- cubic AlGa₃P₄ [P-43m], zinc on the gallium site, an ordered alloy: r²SCAN Bader charge of the Zn atom in charge state -1 0.65 e
- clean InAs(110), reaction Zn (adatom) + In (top layer) → Zn (top layer) + In (adatom) (incorporation of an adatom), 1.57 nm² cell: r2SCAN+rVV10 Bader charge on the Zn atom in the adatom position 0.21 e, net Bader charge of the top-layer Zn atom 0.54 e